Calculations on interstitial Ir (Ir(i)) in monoclinic hafnium dioxide (No. 14) (lowest-energy configuration for each charge state) with HSE06 (remark: not checked against measurements) yield a lowest eigenvalue of the elastic dipole tensor in charge state -1, with the Fermi level at the VBM (positive for lattice expansion) of 6.5 eV, an elastic dipole P_mid (intermediate eigenvalue, positive for outward expansion of the crystal), charge -1, EF = VBM of 15.9 eV and a largest elastic dipole eigenvalue at charge -1, Fermi energy at the valence-band maximum (positive if the lattice expands) of 22.4 eV.

Calculations on interstitial F (F(i)) in zinc(II) oxide (in the lowest-energy configuration along its migration path) with GGA-PBEsol (remark: a rival form or path lies close; not checked against measurements) yield a lowest eigenvalue of the elastic dipole tensor in charge state -1, with the Fermi level at the VBM (positive for lattice expansion) of 5.1 eV, an elastic dipole P_mid (intermediate eigenvalue, positive for outward expansion of the crystal), charge -1, EF = VBM of 5.2 eV and a largest elastic dipole eigenvalue at charge -1, Fermi energy at the valence-band maximum (positive if the lattice expands) of 5.2 eV.

With DD-r2SCAN, we obtain for a substitutional Sb impurity at the Al site (SbAl) in α-aluminium oxide (No. 167) (lowest-energy configuration for each charge state) (remark: the supercell may bias an open shell's anisotropy; not checked against measurements) a lowest eigenvalue of the elastic dipole tensor in charge state -1, with the Fermi level at the VBM (positive for lattice expansion) of 17.4 eV, an elastic dipole P_mid (intermediate eigenvalue, positive for outward expansion of the crystal), charge -1, EF = VBM of 38.7 eV and a largest elastic dipole eigenvalue at charge -1, Fermi energy at the valence-band maximum (positive if the lattice expands) of 38.7 eV.

With HSE06, we obtain for a substitutional O impurity at the As site neighboring a Ga-site vacancy (OAs–VGa) in gallium(III) arsenide (lowest-energy configuration for each charge state) a lowest eigenvalue of the elastic dipole tensor in charge state -2, with the Fermi level at the VBM (positive for lattice expansion) of -17.1 eV, an elastic dipole P_mid (intermediate eigenvalue, positive for outward expansion of the crystal), charge -2, EF = VBM of -17.1 eV and a largest elastic dipole eigenvalue at charge -2, Fermi energy at the valence-band maximum (positive if the lattice expands) of -8.1 eV.

Calculations on N on C's site next to O on C's site in C (Fd-3m) (in its lowest form at each charge) with HSE06 yield a lowest eigenvalue of the elastic dipole tensor in charge state +1, with the Fermi level at the VBM (positive for lattice expansion) of -5.8 eV, an elastic dipole P_mid (intermediate eigenvalue, positive for outward expansion of the crystal), charge +1, EF = VBM of -5.8 eV and a largest elastic dipole eigenvalue at charge +1, Fermi energy at the valence-band maximum (positive if the lattice expands) of 27.8 eV.

Calculations on a substitutional Ge impurity at the Ti site (GeTi) in anatase titania (No. 141) (lowest-energy configuration for each charge state) with HSE06 (remark: not checked against measurements) yield an algebraically smallest eigenvalue of Pij, the elastic dipole tensor, in the 0 charge state (positive if the crystal expands) of -3.5 eV, an intermediate eigenvalue of the elastic dipole tensor in charge state 0 (positive for lattice expansion) of -3.5 eV and a highest principal component of the elastic dipole tensor, P_max (charge state 0, positive for expansion of the host) of -2.4 eV.

With HSE06, we obtain for interstitial Fe (Fe(i)) in cubic indium sesquioxide (in the lowest-energy configuration along its migration path) (remark: the supercell may bias an open shell's anisotropy; not checked against measurements) a lowest eigenvalue of the elastic dipole tensor in charge state +3, with the Fermi level at the VBM (positive for lattice expansion) of 9.7 eV, an elastic dipole P_mid (intermediate eigenvalue, positive for outward expansion of the crystal), charge +3, EF = VBM of 9.7 eV and a largest elastic dipole eigenvalue at charge +3, Fermi energy at the valence-band maximum (positive if the lattice expands) of 17.2 eV.

With DD-r2SCAN, we obtain for F on C's site next to N on C's site in 4H-SiC (P63mc) (in its lowest form at each charge) (remark: not checked against measurements) a lowest eigenvalue of the elastic dipole tensor in charge state -1, with the Fermi level at the VBM (positive for lattice expansion) of -0.5 eV, an elastic dipole P_mid (intermediate eigenvalue, positive for outward expansion of the crystal), charge -1, EF = VBM of 4.5 eV and a largest elastic dipole eigenvalue at charge -1, Fermi energy at the valence-band maximum (positive if the lattice expands) of 22.5 eV.